Ti2TaNb3 [Cmmm] by revTPSS → electronic density of states near the Fermi level (within about 0.2 eV) 1.727 states/eV per atom
MnGa2 [P4/mmm] by DFT (r2SCAN) → electronic density of states near the Fermi level (within about 0.2 eV) 0.399 states/eV per atom, average Fermi velocity 6.112 10⁵ m/s, spin polarization around the Fermi energy -11.22 %, maximum site-projected spin moment 2.516 Bohr magnetons
La4AuGa [P4/mmm] by SG4 → electronic density of states near the Fermi level (within about 0.2 eV) 1.036 states/eV per atom
RbK3N4F2 [Cm], at 5 GPa by DFT-PBEsol → electronic density of states near the Fermi level (within about 0.2 eV) 0.394 states/eV per atom